We ran r2SCAN on diffusion of the pair of substitutional O and a vacancy on N sites along the Σ7 (21-30) twin boundary in WC-type TaN (remark: not checked against measurements) and found that its E_seg relative to the same defect in bulk TaN (negative = bound) is -4.38 eV.
When amorphous indium hafnium zinc oxide (In:Hf:Zn = 3:1:2 in atomic ratio) with interstitial hydrogen (charge +1, as a hydroxyl whose O is bonded to In at 2.10 Å, Zn at 2.12 Å, Hf at 2.31 Å, with the next O 1.56 Å from H) is calculated with r2SCAN (remark: a learned potential made the glass; this method's wavenumbers just missed their lab check), the harmonic O-H stretching frequency is 2784 cm⁻¹, the length of the O–H bond is 1.009 angstrom and the Bader charge on H is 0.62 e.
We ran HSE06 on vacant O site near the boundary between non-crystalline ZrO2 and non-crystalline Al2O3 (2.0 Å into the amorphous ZrO2 from interface 1, at a site bonded to 3 Zr, Fermi level at the VBM of amorphous ZrO2, against O2 molecules) (remark: one site in one model; not converged with the cell's size; not checked against measurements) and found that its formation energy of the -1 charge state is 10.87 eV.
We ran LAK on r²SCAN geometries on an O atom (bonded to 4 In at 2.13 to 2.26 Å) in In-Zn-O in the amorphous phase (In:Zn at. ratio 2:1) (defect-free, quenched sample 3) (remark: such values missed their lab check; a learned potential made the glass) and found that its ¹⁷O quadrupole coupling constant (C_Q) is -2.88 MHz.
When Cl at a vacancy trap on the N sublattice of CNTi2 (I4_1/amd) (Cl next to 6 Ti and 8 C and 4 N, including the vacancy's formation, Cl taken from Cl2 gas, removed N referred to the pure element) is calculated with r2SCAN (remark: not checked against measurements), the E_sol (no ZPE) is 3.44 eV and the solution energy E_sol including zero-point energy is 3.48 eV.
When a surface Ni atom (bonded to 6 Si, and to Hf of the adsorbate; 1.4 Å below the adsorbate-free surface's top heavy atom; one of 2 alike) beside intact adsorbed HfI4 on clean NiSi(010) slab (Miller indices referred to the Pnma cell with b shortest) (coverage 0.89 per nm²) is calculated with r²SCAN ΔSCF on r²SCAN+rVV10 geometries (remark: its lab check passed, but had no case like this; the thin slab distorts; the surface is metastable, as it has a lower form; partly dissociated, with a bond stretched by over 18%; its calibration, in a metal, may not carry over; at best metastable, as a reacted form is lower), the Ni 2p3/2 core-level binding energy relative to E_F (calibrated against one experimental peak) is 853.33 eV.
When an O atom (neighbours Ga at 1.82 Å (which has 5 O), Ga at 1.89 Å (5 O), Ga at 2.04 Å (5 O)) in In-Ga-O in the amorphous phase (In:Ga at. ratio 1:2) (defect-free, quenched sample 3, 1 eV broadening, energy scale calibrated to ZnO's measured peak) is calculated with LAK with a full core hole on r²SCAN geometries (remark: not checked against measurements; a learned potential made the glass), the O K-edge XAS cross section at the maximum of the sole peak is 1.45 Mb.
When the reaction TiCl4 → TiCl3* + Cl* (dissociative adsorption) on clean monoclinic ZrO2(-111) (1.33 nm² cell) is calculated with r²SCAN+rVV10 (remark: not checked against measurements), the adsorption energy E_ads of the reactant (negative = exothermic) is -3.05 eV, the reaction energy ΔE_r with respect to the isolated reactants is -3.02 eV and the energy of reaction from the separated reactants to the product, minimized over the sites tried is -3.11 eV.
When monoclinic (P21/c) Hf0.5Zr0.5O2 with Sr on 3.12% of the cation sites and compensating vacancies on 1.56% of the O sites (clamped to the polar phase's (111) plane at +3% biaxial strain, in its own lowest orientation, one quasi-random Zr16Hf15SrO63 cell) is calculated with LDA (remark: not checked against measurements), the energy referenced to the polar Pca21 film is -42.0 meV per formula unit.
We ran LC-ωPBE-D3(BJ)/SMD//B3LYP-D4 on the cleavage of the Zr–O bond by H2SO4 in water for the Zr(OH)3-OZr(OH)3 cluster model of ZrO2 (3 further explicit waters, etchant at 1 mol/L, its parts already together, a path on which the metal first binds the new group) (remark: this method missed its lab check; in ωB97M-V/SMD it lies below a neighboring minimum, so is no barrier from that side; includes the metal's uptake of water; the metal may hold too few waters; forms with a further bridge, which can be much lower, were left out) and found that its ΔG(TS3, H transfer) vs. separated reactants at 25 °C is -127.9 kJ mol⁻¹.
When an interstitial nickel atom in zinc-blende indium phosphide (F-43m) (charge +1, 1 unpaired electron, no free-carrier scattering, 1e20 defects/cm³, 300 K, relaxation-time approximation) is calculated with HSE06 (partly with r²SCAN force constants) + T-matrix and Boltzmann transport (remark: the same calculation in r2SCAN missed its lab check on dopants that give free carriers; the defect's scattering is probably a little low; leaves out scattering by the defect's spin or reorientation; from a small supercell, whose images affect the defect strongly), the ν at 50% cumulative κ_L is 1.1 THz and the MFP below which phonons contribute 50% of the lattice thermal conductivity is 460 nm.
When an aluminum substitutional on silicon next to a silicon antisite on the nitrogen site in beta-silicon nitride (on the N site with 3 Si neighbours at a mean 1.74 Å, net spin 0 μB at charge 0 and 1 μB at charge -1, in a metastable form at charge 0) is calculated with r2SCAN (remark: one charge is never the lowest (negative U); the pair isn't bound at some charges; this method missed its lab check), the charge-state transition level (0/-) referenced to the VBM is 2.38 eV and the charge-state transition level (0/-) under the CBM is 2.61 eV.
We ran r²SCAN+rVV10 + harmonic transition-state theory on rescaled r²SCAN geometries and vibrations on He migration by the interstitial mechanism in Pd2Si (P-62m) (in the slowest direction, along [001]) (remark: not checked against measurements) and found that its base-10 logarithm of the diffusivity D (m²/s) at 100 °C is -33.2, its base-10 logarithm of the diffusivity D (m²/s) at 400 °C is -20.9, its base-10 logarithm of the diffusivity D (m²/s) at 800 °C is -15.2, its effective activation energy of diffusivity, −k_B d(ln D)/d(1/T), at 400 °C is 2.04 eV and its log10 D_0 (D_0 in m²/s, T = 400 °C) is -5.6.
We ran r2SCAN on an additional S atom in a-Ti42Si8N50 (in one cell, at the most stable site, with nearby atoms Ti 2.37, Ti 2.48, Ti 2.53, Ti 2.57 Å away) (remark: a most stable site has a host atom moved to another place, and a lower one may have been missed; a learned potential made the glass) and found that its lowest of the three local vibrational mode (LVM) frequencies of S in the frozen host is 195 cm⁻¹, its middle of the three S normal-mode frequencies in a rigid host is 257 cm⁻¹ and its wavenumber of the highest of three localised sulfur modes in a rigid host is 364 cm⁻¹.
When W diffusion along the coincidence interface of Ru(0001) with Ti(0001) (matched at 16:13 surface cells, rotated by 13.9°, Ti strained by 2.2% and 2.2%) is calculated with PBEsol (remark: the same calculation in r2SCAN missed its lab check; an idealized interface; metastable, as the host can rebuild around the defect), the Q ∥ [2-1-10] (incl. any defect formation) is 3.08 eV, the Q ∥ [01-10] (incl. any defect formation) is 3.08 eV, the activation energy in the easiest direction minus the bulk value is -2.48 eV and the activation energy in the easiest direction minus the bulk value, plus the segregation energy is -2.61 eV.
We ran r²SCAN on r²SCAN+rVV10 geometries on a C atom (in C9H17N2Zr; bonded to H, 2 C and Zr; one of 5 alike) of the adsorbed product of the step O-H* + ZrCp(NMe2)3 → O-Zr(C5H5)(NMe2)2* + HNMe2 on non-crystalline Ta2O5 carrying 4.7 OH per nm² of surface (coverage 0.79 per nm²) (remark: one small patch, and a learned potential made the glass; the surface is metastable, as it has a lower form; the product may have lower forms) and found that its ground-state Bader charge of C is -0.15 e, its Bader charge on core-ionised C, counting the hole's positive charge is -1.24 e, its ΔN_Bader of the adsorbate (core-hole state minus ground state, overestimates charge transfer) is 0.10 and its full span of initial-state C 1s XPS shifts within the set of like atoms (highest − lowest) is 0.16 eV.